PbSnSe3 (P3m1, no. 156), 2D form, 1 layer; DFT (LDA) (remark: doubtful); work function: 5.7 eV
CoSi2, (110)-oriented film, about 9 Å thick, with Ti for the outermost Si; DFT (PBEsol); work function: 4.5 eV